Compound; Symmetry; Case; Method; Remark; γ_surf [J/m²]; measured
PtCu3; Pm-3m; (111) surface, 10.8 Å film; WC; doubtful: it includes the strain energy of another functional's geometry; 1.8; -
monoclinic ZrO2; P21/c; (010) surface, 7.8 Å film; PBE; doubtful: it includes the strain energy of another functional's geometry; 2.3; ZrO2 (monoclinic, P21/c): mean surface energy = 1.9 J/m² (surface enthalpy, derived from experimental data)
hcp Mg; P63/mmc; (10-10) surface, 22.0 Å film; PBE+D3(BJ); doubtful: it includes the strain energy of another functional's geometry; 0.8; Mg (P63/mmc): mean surface energy = 0.79 J/m²
NiAl3 (nickel trialuminide); C2/m; (010) face, 6.9 Å film; EAM (force field); -; 1.2; -
Pd2Pt4Ge3 (010) surface; Amm2; 5.8 Å film; PBE; -; 1.3; -
InAlNSb; P3m1; (11-20) surface, 7.8 Å film; PET-OMat-S (machine-learned potential); -; 0.1; -
MgZn3O4 (010) surface; Amm2; 7.7 Å film; rigid-ion Morse (force field); doubtful: the cell's symmetry or starting geometry may have kept it from a lower structure; 2.9; -
cubic sodium bismuthide (110) surface; -; 10.7 Å film; PET-MAD-S 1.6 (machine-learned potential); -; 0.4; -
4H-silver (10-10) surface; P63/mmc; 10.2 Å film; PBEsol; doubtful: it includes the strain energy of another functional's geometry; 1.1; Ag (Fm-3m): mean surface energy = 1.13 J/m²
HfTiSi2 (010) surface; Pmn21; 19.9 Å film; PBEsol; -; 2.9; -
TeSe (110) surface; P4/mmm; 17.2 Å film; PET-OMat-S (machine-learned potential); -; 0.1; -
antifluorite diiridium phosphide (111) surface; -; 6.5 Å film; PET-OMAD-S (machine-learned potential); -; 2.3; -
ZrVN2 (10-10) surface; R-3m; 5.4 Å film; r²SCAN; -; 2.1; -
Cu2GeSe3 (copper germanium selenide); Cc; (010) face, 17.9 Å film; r2SCAN+D3(BJ)-ATM; doubtful: it includes the strain energy of another functional's geometry; 0.5; -
CuAu-type NiPt (101) surface; -; 8.7 Å film; PBE; -; 1.7; -
Ga3NAs2 (100) surface; Imm2; 3.8 Å film; PET-MAD-S 1.6 (machine-learned potential); -; 0.5; -
In2AlAsSb2 (010) surface; Imm2; 19.8 Å film; r²SCAN; -; 0.5; -
ScInN2; I41/amd; (001) surface, 6.8 Å film; MACE-MPA-0+D3(BJ) (machine-learned potential); -; 1.5; -
IrPdSi2; Pmn21; (100) surface, 5.2 Å film; PBEsol; -; 2.0; -
rock salt lead selenide (110) surface; -; 13.1 Å film; PBE; doubtful: it includes the strain energy of another functional's geometry; 0.3; -
KAg2AsO4 (100) surface; I-42m; 11.8 Å film; SevenNet-0 (machine-learned potential); -; 0.3; -
Zn5S3Te2 (100) surface; C2; 17.8 Å film; SevenNet-0 (machine-learned potential); -; 0.5; -
KNiS2; C2/c; (001) surface, 7.6 Å film; PBE; -; 0.4; -
BaSrRh4Ge4 (010) surface; C2/m; 4.2 Å film; PBE; doubtful: it includes the strain energy of another functional's geometry; 1.2; -